Computed values

formula, symmetry, case, theory, remark, result
trigonal Ba1 Br1 O6 Rh1, "P312, No. 149", -, PBEsol, without LO-TO splitting, highest zone-center phonon 673 cm-1
monoclinic C1 Cl3 F3 Si1, "C2/m, No. 12", under 1 GPa pressure, HSE06+D3, -, computed smallest direct gap 7.841 eV
trigonal Al4 Ga4 Se7 Te1, "P3m1, No. 156", +1.5% biaxial (0001) strain at constant perpendicular cell length, PET-MAD-S 1.6+D3(BJ) (machine-learned potential), -, "energy relative to the unstrained cell 4.187 meV/atom; mean in-plane stress, positive in tension 1.713 GPa"
cubic Au1 Cs2 F6 Rh1, "Fm3̄m, No. 225", at the lattice parameters of Cs₂AgRhF₆, WC, -, computed band gap 0.60 eV
ZrSnS2Se2, Cm, "+3% biaxial strain in the (010) plane, other dimensions held", PBEsol, -, computed band gap 0.00 eV
orthorhombic Hf1 Ni3 Pt3 Ti1, "Fmmm, No. 69", under 6 GPa pressure, r²SCAN, -, density of states within about 0.4 eV of the Fermi level 0.436 states/eV per atom
orthorhombic Te5 Zr1, "Cmcm, No. 63", "(001) biaxial strain, ε = -3%", MACE-MPA-0+D3(BJ) (machine-learned potential), -, "energy relative to the unstrained cell 11.16 meV/atom; mean in-plane stress, positive in tension -1.884 GPa"
Hf2PtSe6, R-3, -, GW (G₀W₀@HSE06), -, computed smallest direct gap 2.090 eV
CsAcSe2, P63/mmc, -, LDA, -, computed smallest direct gap 2.440 eV
trigonal Cd6 S5 Se1, "P31m, No. 157", -, HSE06, -, computed smallest direct gap 2.070 eV
orthorhombic Al1 B3 N4, "Amm2, No. 38", -, r²SCAN, -, density 3.404 g/cm³; mean distance to the nearest neighbour 1.601 Å; lattice constant a 2.690 Å; lattice constant b 5.419 Å; lattice constant c 7.726 Å; mean distance from the N site to its 4 nearest neighbours 1.662 Å
Hg5ZnSe5Te, P3, +1% biaxial strain in the (0001) plane, Stillinger-Weber (force field), -, volume 28.3 Å³/atom
hexagonal ordered ScP₀.₅Sb₀.₅, "P6₃/mmc, No. 194", -, PET-OMat-S (machine-learned potential), -, shear modulus (Hill average) 42.03 GPa; Young's modulus (Hill average) 106.8 GPa; elastic constant C11 109.8 GPa; elastic constant C12 46.78 GPa; elastic constant C13 64.67 GPa; elastic constant C33 137.9 GPa
monoclinic Au1 Na1 Te2, "C2/m, No. 12", "(001) biaxial strain, ε = +1%", WC, -, "density of states within about 0.2 eV of the Fermi level 0.233 states/eV per atom; mean Fermi velocity 7.277 10⁵ m/s; energy relative to the unstrained cell 0.818 meV/atom; mean in-plane stress, positive in tension 0.400 GPa"
triclinic C2 Cl16 Si6, "P1̄, No. 2", -, r2SCAN+D3(BJ), -, volume 24.4 Å³/atom
rhombohedral Cr1 La1 S3, "R3̄, No. 148", -, LDA, doubtful: it includes the strain energy of another functional's geometry, formation energy -1.45 eV/atom